{"formula": "Fe2Sn3Pb", "sg": "Fmm2", "xc": "PBEsol", "remark": "doubtful", "FeSn2–FePb2 mixing energy (I4/mcm endmembers as reference) [meV atom⁻¹]": 25.28}